Compound & Space group & System & Functional & Remark & Result & expt. \\
\hline
MnRuTi₂ & #123 & - & DFT (PBE) & - & longitudinal sound speed in the polycrystalline material 6.386 km/s; isotropic aggregate V_S 3.394 km/s; θ_D from elastic constants 468.9 K & - \\
Mg₂SSe & #156 & - & revPBE+D3(BJ) & - & formation enthalpy -1.37 eV/atom & - \\
Ge₂PdRu & #4 & biaxially strained by +1.2% in the (001) plane & DFT (PBE) & - & energy relative to the unstrained structure 1.928 meV/atom; average in-plane stress (σ_xx + σ_yy)/2 (tensile > 0) 1.708 GPa & - \\
LaP₂Pd₂ & #139 & biaxially strained by +2.4% in the (001) plane & DFT (PBEsol) & - & out-of-plane strain ε_⊥ for the (001) orientation -2.488 % & - \\
B₄Rh₅ & #194 & - & DFT (PBEsol) & - & lattice parameter a 3.314 Å; length of lattice vector c 20.09 Å; calculated density 9.697 g/cm^3; nearest-neighbor distance averaged over all atoms 2.119 Å; minimum distance from Rh to its nearest neighbors 2.068 Å; longest Rh–neighbour distance in the first coordination sphere 2.274 Å & a = 3.306, c = 20.394 Å (hexagonal), density = 9.6 g/cm³ (hexagonal, theoretical density) \\
GeNi₃PtSi₃ & #6 & ε_[100] = -1.5%, uniaxial & DFT (PBEsol) & - & longest Ge–neighbour distance in the first coordination sphere 2.572 Å; mean transverse strain ε_trans 0.510 % & - \\
B₆InN₇ & #42 & - & r2SCAN+D3(BJ) & - & hole effective mass (harmonic mean over directions) 1.179 m0 & - \\
BiSbSe₃ & #9 & biaxially strained by +2% in the (100) plane & DFT (PBE) & - & hole effective mass (harmonic mean over directions) 0.755 m0; energy relative to the unstrained structure 2.549 meV/atom; average in-plane stress (σ_xx + σ_yy)/2 (tensile > 0) 0.651 GPa & - \\
Hf₃S₈Zr & #38 & - & DFT (PBEsol) & - & V/N 19.8 Å³ per atom & - \\
C₇GePb₂Si₆ & #156 & biaxially strained by -2.4% in the (0001) plane & rev-vdW-DF2 & - & V/N 13.2 Å³ per atom & - \\
vanadium pentoxide & #139 & cell parameters taken from Ta₂O₅ & DFT (PBEsol) & - & nearest-neighbor distance averaged over all atoms 1.908 Å; ⟨d_NN⟩ (V site, 5-fold coordination) 1.918 Å & - \\
O₄TaV & #119 & AFM, alternating (110) planes & DFT (PBEsol) & doubtful & electronic density of states near the Fermi level (within about 0.4 eV) 0.565 states/eV per atom & - \\